DFT results

Within BEEF-vdW on rev-vdW-DF2 geometries, an ordered monolayer of the sulfonic acid C6H6O3S (R-SO3H → RSO3* + ½ H2, R = phenyl) on clean Ir(111) (4.49 molecules per nm², 2 per cell) (remark: not checked against measurements) is found to have a substrate work function before coating of 5.72 eV.